{"compound": "a-Ga-Zn-O (cation ratio Ga:Zn = 2:1)", "system": "O atom (bonded to 2 Ga and 1 Zn; to 2 Ga without the defect; 3.67 Å from the defect) at an O vacancy with one H 3.6 Å away (charge -1; as H on metal; the missing O was bonded to 2 Ga and 1 Zn; the metals nearest to the vacant site are Ga at 1.5 Å, Ga at 1.6 Å, Zn at 2.1 Å, Ga at 3.2 Å and Ga at 3.2 Å)", "method": "r²SCAN", "remark": "not checked against measurements; a learned potential made the glass; metals trap two of the electrons; includes a lasting rearrangement of the glass; without the cell's charged background, about 0.2 eV higher per unit of positive charge; with the core hole its sign may differ", "O 1s BE shift (initial state only) vs. mean O BE of the defect-free film [eV]": -0.50, "defect-induced initial-state shift in the O 1s binding energy of the same atom [eV]": -0.52}
{"compound": "4H-SiC (P63mc) with Cd on 1.56% of the C sites (7.6×10²⁰ cm⁻³)", "system": "periodic array of neutral dopants, site beside 4 Si (hexagonal), at the undoped r2SCAN lattice, site symmetry 3m, no spin-orbit coupling", "method": "TASK on r2SCAN geometries", "remark": "not checked against measurements; other states lie between the host-like edges", "theoretical doping-induced change in the separation of the host-like conduction and valence band edges [eV]": 0.154}
{"compound": "gas-phase dissociation W(CO)5(PMe3)⁺ → W(CO)5⁺ + PMe3", "method": "ωB97M-V//ωB97X-D3(BJ)", "remark": "not checked against measurements; far from the other functionals", "dissociation energy (T = 0 K) [eV]": 3.00}
{"compound": "aluminum diffusion along the Σ=5 (001) twist boundary of face-centred cubic Cu", "method": "r²SCAN", "remark": "this method missed its lab check", "substitutional aluminum energy relative to the most stable aluminum state there [eV]": 0.00, "energy of the Al–vacancy pair on the Cu lattice sites above the Al ground-state configuration there [eV]": 0.54}
{"compound": "Si–Si bond cleavage in the silicon cluster model SiH2(OH)-SiH3 by HF2⁻ in the presence of NH4⁺ in aqueous solution", "system": "1 M pre-complexed etchant, +3 explicit H2O, associative route", "method": "LC-ωPBE-D3(BJ)/SMD//B3LYP-D4", "remark": "this method missed its lab check; in ωB97M-V/SMD it lies below a neighboring minimum, so is no barrier from that side", "Gibbs free energy of the fourth transition state (H transfer) relative to the separated reactants at 25 °C [kJ/mol]": 62.6}
{"compound": "wurtzite aluminum nitride", "system": "(C(N) + Ga(Al)) complex, charge -1, atom: Ga with 1 C at 1.92 Å and 3 N at 1.98 to 1.99 Å, part of the defect", "method": "r2SCAN ΔSCF", "remark": "such values missed their lab check, which had only other elements", "Ga 2p core-level shift with respect to Ga_Al in the 0 charge state [eV]": -1.14, "initial-state term of ΔEB(Ga 2p) (reference: Ga on the Al site, defect charge 0) [eV]": -0.99, "final-state contribution to the Ga 2p core-level shift relative to Ga on the Al site in charge state 0 [eV]": -0.15}
{"compound": "reaction Ni(EtCp)2(g) + 1/3 Si3H8(g) → NiSi(s) + 2 cyclo[C(CHCH3)CHCHCHCH](g) + 7/3 H2(g)", "method": "rev-vdW-DF2", "remark": "this method missed its lab check, putting depositions too far uphill", "ZPE-uncorrected reaction energy (electronic energies only) [eV]": 0.17, "reaction free energy at 200 °C with each gas at 1 bar [eV]": -2.00, "reaction free energy at 300 °C with each gas at 1 bar [eV]": -2.38, "reaction free energy at 400 °C with each gas at 1 bar [eV]": -2.77}
{"compound": "m-HfO2(001), clean surface", "system": "etch step *HfF2 + HF(g) → *HfF2-F + H (on 1 O), where F is shared with Hf (HF splitting its H-F bond; once the site has reacted with 2 HF), A = 1.06 nm² per surface cell", "method": "HSE06-D3(BJ)//r2SCAN+rVV10", "remark": "not checked against measurements; the surface is metastable, as it has a lower form", "E_ads of the reactant prior to reaction (more negative = stronger binding) [eV]": -0.46}
{"compound": "the aqueous half-reaction [Cu(C2H6O2)(H2O)5]²⁺ + e⁻ ⇌ [Cu(C2H6O2)(H2O)2]⁺ + 3 H2O", "system": "ligand, in any protonation state: ethylene glycol", "method": "PBE0-D3(BJ)/SMD//B3LYP-D4 with no outer waters and a literature proton hydration energy", "remark": "the same calculation in ωB97M-V/SMD missed its lab check; the method's mean absolute error on like measurements is 0.38 V", "standard reduction potential vs. SHE [V]": 0.49}
{"compound": "monoclinic zirconia", "system": "Tc(Zr) defect, charge +1, spin 1, about C1 symmetry, nucleus: O with 1 Tc at 1.97 Å and 2 Zr at 2.13 to 2.17 Å, 1.97 Å from the atom with the most spin", "method": "r2SCAN on HSE06 geometries", "electric quadrupole interaction constant eQV_zz/h of O-17 [MHz]": -4.78, "∫(ρ↑ − ρ↓) dV over the atom's Voronoi cell [electrons]": 0.118}
{"compound": "H-containing S_C complex near the SiO2/4H-SiC(11-20) interface", "system": "2.2 Å into the 4H-SiC from interface 1", "method": "HSE", "remark": "one site in one model; includes a wider rearrangement of the stack; not checked against measurements", "binding energy relative to an isolated H atom (positive if bound) with the Fermi level at the 4H-SiC valence band maximum [eV]": 2.94}
{"compound": "gaseous AlH2(tBu)", "system": "name: (tert-butyl)dihydridoaluminium", "method": "G0W0@ωB97X-D3(BJ)//ωB97X-D3(BJ)", "remark": "not checked against measurements", "binding energy of the occupied level numbered 8 from the HOMO, degenerate sets counted once [eV]": 15.9, "binding energy of the occupied level numbered 9 from the HOMO, degenerate sets counted once [eV]": 18.1, "binding energy of the occupied level numbered 10 from the HOMO, degenerate sets counted once [eV]": 22.3, "binding energy of the occupied level numbered 11 from the HOMO, degenerate sets counted once [eV]": 25.1}
{"compound": "Mo2C (dimolybdenum carbide)", "space_group": "Pbcn, No. 60", "system": "N(i) defect, energetically most favorable site, gaseous N2 as the N reservoir", "method": "RPBE on rescaled r2SCAN geometries", "remark": "not checked against measurements; the lowest interstitial has a host atom off its site, which may take a high barrier to reach; in the undisturbed crystal it would dissolve less, bind to vacancies more strongly and perhaps move faster", "E_sol (no ZPE) [eV]": 1.11, "energy of dissolution (r2SCAN ZPVE included) [eV]": 1.12}
{"compound": "hexagonal gallium nitride", "system": "Si(N) defect, electrically neutral, paramagnetic with 1 unpaired e⁻", "method": "r²SCAN", "minimum silicon–gallium separation r_min [Å]": 2.21, "bond-stretching force constant k between Si and its nearest Ga neighbor [eV/Å²]": 13.3, "2nd shortest Si-Ga interatomic distance around Si [Å]": 2.22, "k_stretch(Si–Ga) for the 2nd closest Ga atom to Si [eV/Å²]": 11.5, "separation between silicon and its 3rd closest neighbouring gallium atom [Å]": 2.23, "Si–Ga stretching force constant for the 3rd nearest Ga atom [eV/Å²]": 10.2}
{"compound": "MgZnO2 in space group Pmc2₁ doped to 1.3×10²¹ cm⁻³ with Ge on the Mg sublattice (6.25% of sites)", "system": "ordered alloy, periodic dopants in charge state q = 0, undoped lattice parameters from r2SCAN, w/o SOC", "method": "TASK on r2SCAN geometries", "remark": "not checked against measurements; the valence band edge is ill-defined", "theoretical mean position of the lowest impurity band within the gap above E_VBM [eV]": 0.19, "theoretical bottom of the lowest impurity band in the gap, above the valence band edge [eV]": 0.10, "theoretical E_top − E_VBM of the lowest in-gap impurity band [eV]": 0.28, "occupation of the lowest impurity band in the band gap [%]": 100, "localisation on the Ge atom of the lowest in-gap impurity band [%]": 0.0, "percentage of the lowest in-gap impurity band on the neighbors of Ge [%]": 22}
{"compound": "SiO2 on Si0.5Ge0.5(001) pseudomorphic to Si", "system": "Si dangling bond (backed by two Si and one Ge, a model of the Pb1 centre) (charge -1; 0.7 Å into the Si0.5Ge0.5 from the interface; nearest its centre are Si at 0.0 Å, Si at 2.3 Å and Si at 2.3 Å) in a stack", "method": "PBEsol on HSE06 geometries", "remark": "atoms' shifts narrowly missed their lab check; one small model of the interface; the alloy is an ordered stand-in", "defect-induced initial-state Si 2p core-level shift for one atom 0.0 Å from the defect center [eV]": -1.05, "mean defect-induced chemical shift of the silicon 2p binding energy (initial state, 2 atoms at 2.3 Å from the defect centre) [eV]": -0.48, "defect-induced initial-state Ge 2p core-level shift for one atom 2.4 Å from the defect center [eV]": -0.50, "defect-induced O 1s XPS binding energy shift in the initial-state approximation for the one atom of the lower-valued of 2 types located 3.2 Å from the center of the defect [eV]": -0.53, "defect-induced O 1s XPS binding energy shift in the initial-state approximation for the one atom of the higher-valued of 2 types located 3.2 Å from the center of the defect [eV]": -0.41, "defect-induced O 1s XPS binding energy shift in the initial-state approximation for the one atom of the lower-valued of 2 types located 3.3 Å from the center of the defect [eV]": -0.48}
{"compound": "O vacancy near the interface of HfO2/SiO2 on Si(110)", "system": "4.8 Å into the amorphous HfO2 from interface 2, the first interface of SiO2 with HfO2, total charge +1, reaction: H in the O vacancy → the vacancy + H on a nearby anion", "method": "HSE", "remark": "one path at one site in one model; not checked against measurements", "ΔE‡ (forward) [eV]": 2.81}
{"compound": "substrate-free ZrO2 film with a thickness of 6 cation layers, cut parallel to the (100) plane of the polar Pca21 crystal", "system": "polar axis [001], bare (1×2) slab, 2 Dy on Zr sites and 1 oxygen vacancy per 51 Å², dopants in the 2nd cation layer", "method": "LDA on r2SCAN+rVV10 geometries", "remark": "the same calculation in r2SCAN+rVV10 missed its lab check; the doped film is only metastable; the doped film is only metastable with the dopants in the middle; includes a rearrangement of a face with the dopants in the middle", "segregation energy of Dy from the film's middle, negative if favorable [eV per Dy]": -0.158}
{"compound": "(2×2) phase of fcc-site O on Ir(111) at 1/4 ML coverage", "system": "surface Ir atom (bonded to 9 Ir, and to Cl and Nb of the adsorbate; 1.2 Å below the adsorbate-free surface's top heavy atom) beside reacted NbCl5 (split into Cl4Nb (on Ir and O) and Cl (on Ir)), 0.98 nm⁻² coverage", "method": "r2SCAN+rVV10", "remark": "other products may be lower", "shortest Ir-Ir bond distance [Å]": 2.70, "max. Ir-Ir bond distance [Å]": 2.77, "Ir–Cl(ads) bond length [Å]": 2.42, "Ir–Nb(ads) bond length [Å]": 3.18}
{"compound": "c-silicon", "system": "(Au(Si) + Mn(i)) complex, charge +1, spin 3/2, about C3v symmetry, nucleus: Mn with 9 Si at 2.51 to 2.77 Å and 1 Au at 2.57 Å, part of the defect and with the most spin", "method": "DD-PBE0 on HSE06 geometries", "remark": "not checked against measurements; may be spin-contaminated; sensitive to the k-mesh", "⁵⁵Mn NQCC (eQV_zz/h) [MHz]": -32.4}
{"compound": "amorphous In-Ga oxide (In:Ga = 2:1)", "system": "O atom (bonded to 2 In and 1 Ga; 3.46 Å from the defect) at an O vacancy holding one H (charge -1; as H on metal; the missing O was bonded to 1 In and 2 Ga; nearest metals In at 1.5 Å, Ga at 2.1 Å, Ga at 2.1 Å, In at 3.2 Å and Ga at 3.4 Å)", "method": "r²SCAN", "remark": "not checked against measurements; a learned potential made the glass; the structure isn't a minimum in HSE06; it may ionize in a larger cell; metals trap two of the electrons, and in HSE06 such forms are almost never as stable as charge +1; without the cell's charged background, about 0.2 eV higher per unit of positive charge; with the core hole its sign may differ", "O 1s BE shift (initial state only) vs. mean O BE of the defect-free film [eV]": -0.10, "defect-induced initial-state shift in the O 1s binding energy of the same atom [eV]": -0.23}
{"compound": "clean p(2×2)-reconstructed Si0.5Ge0.5(100) surface with asymmetric dimers", "system": "Cl atom (in Cl3Ti; bonded to Ti) of reacted TiCl4 (split into Cl3Ti (on Ge and Si) and Cl (on Si)), 0.82 nm⁻² coverage", "method": "r2SCAN+rVV10", "remark": "one random arrangement of the alloy; other products may be lower", "Cl–Ti bond length [Å]": 2.20, "Δz above the uppermost heavy atom of the adsorbate-free surface [Å]": 3.4}
{"compound": "amorphous In-Ga-Zn oxide (In:Ga:Zn = 2:1:3)", "system": "O atom (neighbours Zn at 1.90 Å (which has 4 O), Zn at 1.97 Å (4 O), Zn at 1.99 Å (4 O), In at 2.17 Å (5 O); 2.78 Å from the defect) at an O vacancy holding one H (charge -1; as H on metal; the missing O was bonded to 1 In, 1 Ga and 1 Zn; nearest metals Zn at 1.7 Å, Ga at 1.7 Å, In at 2.3 Å, In at 2.8 Å and Zn at 3.2 Å)", "method": "r²SCAN", "remark": "such values missed their lab check; a learned potential made the glass; it may ionize in a larger cell; metals trap two of the electrons, and in HSE06 such forms are almost never as stable as charge +1; the sign means little, as η is near 1", "C_Q(¹⁷O) [MHz]": 1.79, "quadrupolar asymmetry parameter ηQ": 0.96}
{"compound": "GeSe2 in the amorphous state", "system": "one Kr atom, at the bottleneck of one simulation cell, centered 2.55 Å from the nearest atom of the unperturbed glass, shortest guest–host contact Kr···Se 3.06 Å", "method": "transition-state theory on r2SCAN+rVV10", "remark": "not checked against measurements; a learned potential made the glass; uncertain by an order of magnitude or more; a real film may be far more permeable", "log₁₀ gas permeability in mol·m/(m²·s·Pa), that cell, dilute limit, 25 °C": -30.7, "log₁₀ gas permeability in mol·m/(m²·s·Pa), that cell, dilute limit, 200 °C": -24.6, "log₁₀ gas permeability in mol·m/(m²·s·Pa), that cell, dilute limit, 400 °C": -21.5}